DFT-r2SCAN predicts that InMnLa3S7 (space group #173) has a band centre from the valence band top (filled shells, In 5s) of -6.74 eV, an electrons per atom (filled shells, In 5p) of 1.6, an electrons per atom (filled shells, S 3p) of 4.8 and a band centre from the valence band top (filled shells, S 3p) of -2.37 eV.
r²SCAN+rVV10 gives SnLiK2Cl5 (space group #36) a band centre from the valence band top (filled shells, Cl 3p) of -1.96 eV.
r²SCAN+rVV10 gives InLiTeS (space group #9) a band centre from the valence band top (filled shells, Te 5p) of -1.53 eV, an electrons per atom (filled shells, S 3p) of 4.9 and a band centre from the valence band top (filled shells, S 3p) of -2.41 eV.
r²SCAN+rVV10 gives InCd2LiSe4 (space group #8) a band centre from the valence band top (filled shells, Se 4p) of -1.90 eV.
r²SCAN+rVV10 predicts that Sb2SeS2 (space group #62) has a band centre from the valence band top (filled shells, S 3p) of -3.24 eV.
r²SCAN+rVV10 gives Ba3Si4As6 (space group #11) a band centre from the valence band top (filled shells, As 4p) of -2.47 eV.
r²SCAN+rVV10 predicts that AgTlS3 (space group #62) has a band centre from the valence band top (filled shells, S 3p) of -3.61 eV.
r²SCAN+rVV10 predicts that NpK4S5 (space group #87) has a band centre from the valence band top (filled shells, S 3p) of -1.32 eV.
r²SCAN+rVV10 predicts that GaLaBa2Te5 (space group #36) has a band centre from the valence band top (filled shells, Ga 4s) of -6.65 eV, an electrons per atom (filled shells, Ga 4p) of 1.9, an electrons per atom (filled shells, Te 5s) of 1.8, a band centre from the valence band top (filled shells, Te 5s) of -10.10 eV, an electrons per atom (filled shells, Te 5p) of 4.8 and a band centre from the valence band top (filled shells, Te 5p) of -1.59 eV.
r²SCAN+U predicts that SnPuK2Br8 (space group #10) has a band centre from the valence band top (filled shells, Sn 5s) of -6.13 eV, an electrons per atom (filled shells, Sn 5p) of 1.6, an electrons per atom (filled shells, Br 4p) of 5.4 and a band centre from the valence band top (filled shells, Br 4p) of -2.38 eV.
r²SCAN+rVV10 predicts that GaMg2AgTe4 (space group #121) has a band centre from the valence band top (filled shells, Te 5s) of -10.70 eV, an electrons per atom (filled shells, Te 5p) of 4.9 and a band centre from the valence band top (filled shells, Te 5p) of -2.09 eV.
r²SCAN+rVV10 gives AuBiRb2Cl6 (space group #1) a band centre from the valence band top (filled shells, Au 5d) of -1.83 eV, an electrons per atom (filled shells, Cl 3p) of 5.5 and a band centre from the valence band top (filled shells, Cl 3p) of -2.15 eV.
r²SCAN+rVV10 gives NbCs5S4Br2 (space group #38) a band centre from the valence band top (filled shells, Br 4p) of -1.40 eV.
r²SCAN+rVV10 gives SnHgSrS4 (space group #40) a band centre from the valence band top (filled shells, S 3p) of -2.02 eV.
r²SCAN+rVV10 gives cubic potassium hexachlorotellurate a band centre from the valence band top (filled shells, Cl 3p) of -2.33 eV.
r²SCAN+rVV10 predicts that AgYTe2 (space group #14) has a band centre from the valence band top (filled shells, Te 5p) of -2.41 eV.
r²SCAN+rVV10 predicts that NpLi8Te6 (space group #148) has a band centre from the valence band top (filled shells, Te 5p) of -1.33 eV.
DFT-r2SCAN gives Ag7AsS6 (space group P213) a band centre from the valence band top (filled shells, S 3p) of -3.09 eV.
r²SCAN+U+rVV10 predicts that SnMnTlBr5 (space group #15) has a band centre from the valence band top (filled shells, Sn 5s) of -5.03 eV, an electrons per atom (filled shells, Sn 5p) of 1.4, an electrons per atom (filled shells, Br 4p) of 5.5 and a band centre from the valence band top (filled shells, Br 4p) of -2.46 eV.
r²SCAN+rVV10 gives lutetium(III) telluride (space group #70) a band centre from the valence band top (filled shells, Te 5p) of -2.32 eV.
r²SCAN+rVV10 gives PaLiKTe3 (space group #63) a band centre from the valence band top (filled shells, Te 5s) of -10.74 eV, an electrons per atom (filled shells, Te 5p) of 4.6 and a band centre from the valence band top (filled shells, Te 5p) of -2.32 eV.
r²SCAN+rVV10 gives Ba3Ge2As4 (space group #15) a band centre from the valence band top (filled shells, As 4s) of -9.88 eV, an electrons per atom (filled shells, As 4p) of 4.3 and a band centre from the valence band top (filled shells, As 4p) of -1.70 eV.
DFT-r2SCAN gives freieslebenite PbAgSbS3 a band centre from the valence band top (filled shells, Sb 5s) of -8.64 eV, an electrons per atom (filled shells, Sb 5p) of 2.4, an electrons per atom (filled shells, S 3p) of 4.7 and a band centre from the valence band top (filled shells, S 3p) of -3.06 eV.
r²SCAN+U+rVV10 predicts that InCo2Br8 (space group #12) has a band centre from the valence band top (filled shells, Br 4p) of -1.76 eV.
r²SCAN+rVV10 predicts that SnCd3Br8 (space group #166) has a band centre from the valence band top (filled shells, Br 4p) of -2.63 eV.
r²SCAN+U+rVV10 predicts that Cs2TlCrCl6 (space group Fm-3m) has a band centre from the valence band top (filled shells, Cr 3d) of -2.18 eV, an electrons per atom (filled shells, Cl 3p) of 5.6 and a band centre from the valence band top (filled shells, Cl 3p) of -1.97 eV.
r²SCAN+rVV10 predicts that Zn2NpI8 (space group C2/m) has a band centre from the valence band top (filled shells, I 5p) of -1.75 eV.
r²SCAN+rVV10 gives ordered CuIn0.5Ga0.5Te2 (space group #121) a band centre from the valence band top (filled shells, Ga 4s) of -7.50 eV, an electrons per atom (filled shells, Ga 4p) of 1.9, an electrons per atom (filled shells, Te 5s) of 1.7, a band centre from the valence band top (filled shells, Te 5s) of -11.84 eV, an electrons per atom (filled shells, Te 5p) of 4.4 and a band centre from the valence band top (filled shells, Te 5p) of -3.36 eV.
r²SCAN+rVV10 predicts that Ag2ThCl6 (space group Pnnm) has a band centre from the valence band top (filled shells, Cl 3p) of -2.79 eV.
r²SCAN+rVV10 gives NbCsBr3Cl3 (space group #160) a band centre from the valence band top (filled shells, Cl 3p) of -2.19 eV.
DFT-r2SCAN gives stannite Cu2ZnSiS4 (space group I-42m) a band centre from the valence band top (filled shells, S 3p) of -4.39 eV.
r²SCAN+rVV10 gives Al2MgTe2Se2 (space group #5) a band centre from the valence band top (filled shells, Se 4p) of -2.44 eV.